vdW-DF2 predicts that L10 NiFe in P4/mmm (biaxially strained by +0.5% in the (110) plane) has a DOS within ~0.2 eV of EF of 0.699 states/eV per atom, a spin polarization around the Fermi energy of -49.46 %, a maximum atom-resolved spin moment of 2.652 Bohr magnetons, a total energy per atom referenced to zero strain of 0.303 meV per atom and a mean biaxial stress (tension positive) of 0.805 GPa. Experiment gives unstrained Fe0.5Ni0.5 (alloy, Fm-3m) an ordered moment of 2.54 μB (single crystal, for Fe, 300 K, disordered, neutron scattering).